{"formula": "Sn₃Te₄", "sg": "R3̄m", "xc": "rVV10", "lowest optical phonon at the zone centre (negative if imaginary) [cm⁻¹]": 22.32}
{"formula": "InBiO₂", "sg": "R3̄m", "xc": "r²SCAN", "lowest optical phonon at the zone centre (negative if imaginary) [cm⁻¹]": 55.48}
{"formula": "Ag₂P₂O₇", "sg": "C2/m", "case": "+1.12% [001]/[010] shear strain", "xc": "r²SCAN", "lowest optical phonon at the zone centre (negative if imaginary) [cm⁻¹]": 58.03}
{"formula": "Ni₃ZnC", "sg": "Pm3̄m", "case": "(001) plane strained biaxially by +0.8%", "xc": "HSE", "lowest optical phonon at the zone centre (negative if imaginary) [cm⁻¹]": 146.6}
{"formula": "Mn₂P", "sg": "P4/nmm", "xc": "r²SCAN", "remark": "not the ground state; doubtful", "lowest optical phonon at the zone centre (negative if imaginary) [cm⁻¹]": 97.01}
{"formula": "Cu5Ga", "sg": "Cmmm", "case": "+2% biaxial strain in the (001) plane, other dimensions held", "xc": "GGA-PBEsol", "lowest optical phonon at the zone centre (negative if imaginary) [cm⁻¹]": 125.4}
{"formula": "SbSO", "sg": "I4/mmm", "case": "-2% uniaxial deformation along [110]", "xc": "r²SCAN", "lowest optical phonon at the zone centre (negative if imaginary) [cm⁻¹]": -97.62}
{"formula": "MnPd5P", "sg": "P4/mmm", "xc": "GGA-PBEsol", "lowest optical phonon at the zone centre (negative if imaginary) [cm⁻¹]": 91.17}
{"formula": "Zr₆CuSn", "sg": "Pm3̄", "xc": "PET-OMat-S (machine-learned potential)", "lowest optical phonon at the zone centre (negative if imaginary) [cm⁻¹]": 92.86}
{"formula": "Sr₂MgTe₃", "sg": "P3̄m1", "xc": "PET-OMat-S (machine-learned potential)", "lowest optical phonon at the zone centre (negative if imaginary) [cm⁻¹]": 57.34, "mean lattice thermal conductivity at 300 K [W/(m K)]": 1.761, "lattice thermal conductivity across the c axis at 300 K [W/(m K)]": 1.564, "lattice thermal conductivity along the c axis at 300 K [W/(m K)]": 2.155, "mean lattice thermal conductivity at 300 K with a single isotope of each element [W/(m K)]": 1.776}
{"formula": "ScBiSe₃", "sg": "P2₁/m", "xc": "PET-OMAD-S+D3(BJ) (machine-learned potential)", "lowest optical phonon at the zone centre (negative if imaginary) [cm⁻¹]": 39.59}
{"formula": "LaHgPO", "sg": "P4/nmm", "xc": "GGA-PBEsol", "lowest optical phonon at the zone centre (negative if imaginary) [cm⁻¹]": 33.40}
{"formula": "Sr₃CuAg₂As₃", "sg": "R32", "case": "(101̄0) plane strained biaxially by -1%", "xc": "GGA-PBEsol", "lowest optical phonon at the zone centre (negative if imaginary) [cm⁻¹]": 69.41}
{"formula": "InAl2N3", "sg": "P3m1", "case": "+0.75% biaxial strain in the (10-10) plane", "xc": "GGA-PBEsol", "lowest optical phonon at the zone centre (negative if imaginary) [cm⁻¹]": 60.24}
{"formula": "RbIrS2", "sg": "P-3m1", "xc": "GGA-PBEsol", "lowest optical phonon at the zone centre (negative if imaginary) [cm⁻¹]": 69.59, "mean electronic relative permittivity": 8.888, "long-wavelength refractive index (mean over directions)": 2.981}
{"formula": "Cr₄Ga", "sg": "I4/m", "xc": "GGA-PBEsol", "lowest optical phonon at the zone centre (negative if imaginary) [cm⁻¹]": 211.6}
{"formula": "Cd3Zn2Te5", "sg": "I-4m2", "xc": "r²SCAN", "lowest optical phonon at the zone centre (negative if imaginary) [cm⁻¹]": 31.07, "mean lattice thermal conductivity at 300 K [W/(m K)]": 4.752, "lattice thermal conductivity across the c axis at 300 K [W/(m K)]": 5.358, "mean lattice thermal conductivity at 300 K with a single isotope of each element [W/(m K)]": 4.840}
{"formula": "PdCu", "sg": "C2/m", "case": "in the unit cell of PdAu", "xc": "PET-MAD-S 1.6 (machine-learned potential)", "lowest optical phonon at the zone centre (negative if imaginary) [cm⁻¹]": 69.36}
{"formula": "ScHf₃Nb₂", "sg": "P6̄2m", "xc": "GGA-PBEsol", "lowest optical phonon at the zone centre (negative if imaginary) [cm⁻¹]": 55.10}
{"formula": "BaAu₂P₄", "sg": "Fddd", "xc": "GGA-PBEsol", "lowest optical phonon at the zone centre (negative if imaginary) [cm⁻¹]": 16.82}
{"formula": "CuAlSn₂O₆", "sg": "R3", "xc": "LDA", "lowest optical phonon at the zone centre (negative if imaginary) [cm⁻¹]": 95.22}
{"formula": "Nb₅Au", "sg": "P4/mmm", "xc": "GGA-PBEsol", "lowest optical phonon at the zone centre (negative if imaginary) [cm⁻¹]": 62.52}
{"formula": "Ta₂Si", "sg": "I4/mcm", "case": "(110) plane strained biaxially by -2.4%", "xc": "GGA-PBEsol", "lowest optical phonon at the zone centre (negative if imaginary) [cm⁻¹]": 115.7}
{"formula": "AgCuNi₂O₄", "sg": "P6̄m2", "xc": "PET-OMat-S (machine-learned potential)", "lowest optical phonon at the zone centre (negative if imaginary) [cm⁻¹]": 41.20}
{"formula": "Ba₂Pd₃Ga", "sg": "Pmm2", "case": "in the unit cell of Ba₂Au₃Ga", "xc": "GGA-PBEsol", "lowest optical phonon at the zone centre (negative if imaginary) [cm⁻¹]": 46.54}
{"formula": "Co₂AlSi", "sg": "Fm3̄m", "xc": "MACE-MPA-0 (machine-learned potential)", "lowest optical phonon at the zone centre (negative if imaginary) [cm⁻¹]": 234.6}
{"formula": "In3Ga2Al2Sb7", "sg": "R3m", "xc": "r²SCAN", "lowest optical phonon at the zone centre (negative if imaginary) [cm⁻¹]": 23.99}
{"formula": "ordered K₀.₅Li₂.₅Bi", "sg": "P3m1", "xc": "HSE", "lowest optical phonon at the zone centre (negative if imaginary) [cm⁻¹]": 30.50}
{"formula": "Ba2ZrTiN4", "sg": "P4mm", "case": "+1.2% biaxial strain in the (001) plane", "xc": "r²SCAN", "lowest optical phonon at the zone centre (negative if imaginary) [cm⁻¹]": 78.79}
{"formula": "CaAuNiGe₂", "sg": "I4̄m2", "xc": "PET-OMat-S (machine-learned potential)", "lowest optical phonon at the zone centre (negative if imaginary) [cm⁻¹]": 36.56}
{"formula": "Ca₃Sc₂O₆", "sg": "I4/mmm", "case": "in the unit cell of Ca₃Al₂O₆", "xc": "r²SCAN", "lowest optical phonon at the zone centre (negative if imaginary) [cm⁻¹]": 82.93, "mean electronic relative permittivity": 3.957, "long-wavelength refractive index (mean over directions)": 1.989, "birefringence (extraordinary less ordinary index)": -0.019}
{"formula": "LiIn₂SbTe₂", "sg": "I4̄m2", "case": "(110) plane strained biaxially by -0.75%", "xc": "HSE", "lowest optical phonon at the zone centre (negative if imaginary) [cm⁻¹]": 41.15}